According to r²SCAN, cesium magnesium phosphate (space group P21/c, monoclinic) has a second-order elastic constant C46 of -0.7 GPa.
At the r²SCAN level, CaY4Se5 (space group I4/m, tetragonal) shows a second-order elastic constant C16 of 28.2 GPa.
According to r²SCAN+rVV10, CuCdAlTe3 (space group Cm, monoclinic) has a second-order elastic constant C46 of -5.9 GPa.
According to r²SCAN, NiPd (space group C2/m, monoclinic) has a second-order elastic constant C44 of 90.2 GPa, a second-order elastic constant C55 of 63.3 GPa, a second-order elastic constant C66 of 71.5 GPa, a second-order elastic constant C15 of 41.0 GPa, a second-order elastic constant C25 of 5.2 GPa and a second-order elastic constant C35 of -32.7 GPa.